First-principles data

ordered AlSb0.75As0.25 (P-43m), phosphorus dopant on an aluminum site, ordered alloy, at the chemical-potential limit that minimizes the defect formation energy, μ_P = -0.98 eV and μ_Al = -0.48 eV referenced to the elements | r2SCAN+rVV10 with HSE06 band edges (remark: not checked against measurements) | E_f(q = +2, EF = E_VBM) 1.72 eV | E_f(q = +1, EF = E_VBM) 2.00 eV | E_f(q = 0, EF = E_VBM) 2.69 eV | E_f(q = -2, EF = E_VBM) 6.21 eV | formation energy with the Fermi level at midgap 2.69 eV
Si2CN4 (Aea2), Pt on Si's site, with the pure elements as reservoirs | DFT-HSE06 (remark: a hybrid suits this metal reservoir poorly; not checked against measurements) | E_f(q = -3, EF = E_VBM) 18.25 eV | E_f(q = -4, EF = E_VBM) 23.56 eV
ordered Ga0.75Al0.25P (P-43m), gadolinium dopant on a gallium site, ordered alloy, at the chemical-potential limit that minimizes the defect formation energy, μ_Gd = -3.63 eV and μ_Ga = -0.99 eV referenced to the elements | r2SCAN with HSE06 band edges (remark: not converged with the cell's size; the defect may not keep this charge in a larger cell; the guest's 4f shell is frozen; not checked against measurements) | E_f(q = +1, EF = E_VBM) 3.03 eV | E_f(q = -1, EF = E_VBM) 5.11 eV | E_f(q = -2, EF = E_VBM) 7.90 eV
ordered AlSb0.5As0.5 (P-4m2), ruthenium interstitial defect, ordered alloy, under the most favorable growth conditions for the defect, Δμ_Ru = -1.3 eV relative to the elemental phase | r2SCAN+rVV10 with HSE06 band edges (remark: a lower state may be missing; not checked against measurements) | E_f(q = +2, EF = E_VBM) 2.05 eV | E_f(q = +1, EF = E_VBM) 2.33 eV | E_f(q = 0, EF = E_VBM) 3.21 eV | E_f(q = -1, EF = E_VBM) 4.84 eV | E_f(q = -2, EF = E_VBM) 6.54 eV | formation energy with the Fermi level at midgap 3.00 eV
tetragonal GeO2, strontium dopant on a germanium site, at the chemical-potential limit giving the lowest formation energy, Δμ(Sr) = -6.12 eV, Δμ(Ge) = -3.25 eV (elemental references) | r2SCAN with HSE06 band edges (remark: not converged with the cell's size; not checked against measurements) | E_f(q = -2, EF = E_VBM) 10.86 eV | formation energy with the Fermi level at midgap 7.10 eV
GaAl3P4 (P-43m), K on Al's site, an ordered alloy, in the growth that favours it most, with chemical potentials relative to the elements of -0.84 eV for K and -1.11 eV for Al | r2SCAN with HSE06 band edges + a polaron self-interaction correction (remark: not converged with the cell's size; not checked against measurements) | E_f(q = -1, EF = E_VBM) 5.58 eV | formation energy with the Fermi level at midgap 4.43 eV
ordered Mg0.5Zn0.5O (Pmc21), fluorine dopant on an oxygen site, ordered alloy, substitution at a 2a site surrounded by 2 magnesium and 2 zinc atoms on average 1.98 Å away, grown to best favour this substitution, with fluorine and oxygen chemical potentials of -4.43 and -3.28 eV referenced to the pure elements | r2SCAN with HSE06 band edges (remark: the host itself is unstable; the chemical potentials are unsure; not checked against measurements) | E_f(q = +1, EF = E_VBM) -2.21 eV | formation energy with the Fermi level at midgap -0.28 eV
2H-WS2, manganese interstitial defect, using elemental reference phases for the atomic chemical potentials | DFT-HSE06 (remark: a lower state may be missing; a hybrid suits this metal reservoir poorly; not checked against measurements) | E_f(q = 0, EF = E_VBM) 2.20 eV
α-As2Te3, palladium dopant on an arsenic site, Wyckoff position 4i, 6-fold coordinated by Te at 2.87 Å on average, chemical potentials chosen to minimize the formation energy, μ_Pd = -1.05 eV and μ_As = -0.02 eV referenced to the elements | r2SCAN+rVV10 with HSE06 band edges (remark: the defect may not keep this charge in a larger cell; not checked against measurements) | E_f(q = -2, EF = E_VBM) 2.35 eV
MgZn3Se4 (P-43m), As on Zn's site, an ordered alloy, in the growth that favours it most, with chemical potentials relative to the elements of -0.01 eV for As and -1.48 eV for Zn | r2SCAN with HSE06 band edges (remark: the defect may not keep this charge in a larger cell; an unsure finite-size correction; not checked against measurements) | E_f(q = +3, EF = E_VBM) 0.18 eV
rhombohedral YOF, strontium dopant on an yttrium site, at the chemical-potential limit giving the lowest formation energy, Δμ(Sr) = -5.69 eV, Δμ(Y) = -8.04 eV (elemental references) | r2SCAN with HSE06 band edges + a polaron self-interaction correction (remark: not checked against measurements) | E_f(q = 0, EF = E_VBM) 1.95 eV
rock-salt PbSe, fluorine interstitial defect, under the most favourable growth conditions for the dopant, Δμ_F = -3.23 eV relative to the elemental phase | r2SCAN+rVV10 with HSE06 band edges (remark: a lower state may be missing; not checked against measurements) | E_f(q = -1, EF = E_VBM) 0.92 eV | formation energy with the Fermi level at midgap 0.56 eV